compound & symmetry & functional & result \\
\hline
CuNiHfO$_{4}$ & P4$_{1}$22 & r2SCAN+U & magnetic moment per atom 0.0 μ_B/atom \\
Li$_{8}$Au & I4/mmm & DFT (r2SCAN) & crystallographic density D$_{x}$ 2.59 g/cm^3; decomposition energy (negative if stable) 14 meV per atom; E$_{coh}$ 1.95 eV atom⁻¹; N(E$_{F}$) 0.39 per eV per atom \\
BaHg$_{2}$(AsO$_{4}$)$_{2}$(0001) surface & R$\bar{3}$ & DFT (r2SCAN) & ionization potential (IP) 7.1 eV \\
Bi$_{3}$SbTe$_{6}$ & R$\bar{3}$m & r2SCAN+rVV10 & magnetic moment per atom 0.0 μ_B/atom \\
B2 TiZn & Pm-3m & DFT (r2SCAN) & compression modulus 126 GPa \\
Mn$_{5}$CrO$_{6}$ & P4$_{2}$/mmc & r2SCAN+U & crystallographic density D$_{x}$ 4.52 g/cm^3; decomposition energy (negative if stable) 61 meV per atom \\
VCrMn$_{4}$Co$_{6}$B$_{6}$(211) surface & Pmm2 & DFT (r2SCAN) & surface energy per unit area 3.0 J m-2 \\
FeCrMoO$_{6}$ & P2$_{1}$/c & r2SCAN+U & compression modulus 175 GPa \\